First-principles data

rhombohedral AsFe2SbO6 in R3m | MACE-MPA-0 (machine-learned potential) (remark: not the ground state) | volume per atom 14.1 Å3/atom
monoclinic GaAlBN3 in Cm | r2SCAN+D3(BJ) | shortest N–neighbor distance in the first coordination shell 1.485 angstrom | maximum first-shell bond length around nitrogen 1.845 angstrom
WMo3S8 in Pmm2, at 3 GPa | PBE+D3(BJ) | a 3.124 angstrom | b lattice parameter 11.72 angstrom | c 5.412 angstrom | crystallographic density D_x 6.103 g/cm³ | mean NN distance 2.391 angstrom | shortest S–neighbor distance in the first coordination shell 2.389 angstrom
In3GaAsSb3 in Amm2 | PET-MAD-S 1.6 (machine-learned potential) | lowest zone-center optical phonon frequency (negative if imaginary) 36.03 cm^-1
InGaO3 in R3c, -0.8% biaxial strain in the (11-20) plane | PET-MAD-S 1.6 (machine-learned potential) | E_strained − E_unstrained 1.325 meV per atom | mean biaxial stress (tension positive) -2.495 GPa
WVS3Se in P3m1, +1.6% biaxial strain in the (0001) plane, other dimensions held | PBE+D3(BJ) | magnetic moment per atom 0.14 μ_B/atom
tetragonal ordered CoGa0.5Al0.5 in P4/mmm, +1% biaxial strain parallel to (110) | GGA-PBE (remark: without LO-TO splitting) | ω_max(Γ) 346 cm^-1
tetragonal Ca2VSeO6 in I4/m | PBE+U | heat of formation -2.39 eV/atom
trigonal ordered Hf0.5Zr0.5Si2N3 in P3m1 | GGA-PBE | near-Fermi-level density of states (DOS, window half-width ≈ 0.4 eV) 0.103 states/eV per atom
tetragonal BaHg2P2 in I4/mmm | GGA-PBEsol | near-Fermi-level density of states (DOS, window half-width ≈ 0.2 eV) 0.366 states/eV per atom
matlockite-type BaFCl in P4/nmm, -0.5% [110] uniaxial strain | GGA-PBE | computed smallest direct gap 5.457 eV
SnGeSi4O12 in C2 | GGA-PBEsol | a 14.18 angstrom | b lattice parameter 4.878 angstrom | c 8.972 angstrom | crystallographic density D_x 3.389 g/cm³ | mean NN distance 1.647 angstrom | conventional-cell β 128.5 deg
orthorhombic lithium metasilicate in Cmc21, biaxially strained by -2.4% in the (100) plane, cell otherwise fixed | DFT-LDA (remark: without LO-TO splitting) | ω_max(Γ) 1058 cm^-1
rhombohedral Mg3VRhO6 in R-3c | PBE+U | largest atomic spin magnetic moment 1.950 μB
NaInClBr in Amm2 | rev-vdW-DF2 | heat of formation -1.33 eV/atom
Zr4Al3 in P6/mmm, +1.2% biaxial strain in the (0001) plane | LAK | near-Fermi-level density of states (DOS, window half-width ≈ 0.2 eV) 0.398 states/eV per atom